Simulation summary

compound & space group & functional & remark & formation energy [eV/atom] \\
\hline
rhombohedral NbBSe & R-3m, rhombohedral & r2SCAN & doubtful: it includes the strain energy of another functional's geometry & -0.9 \\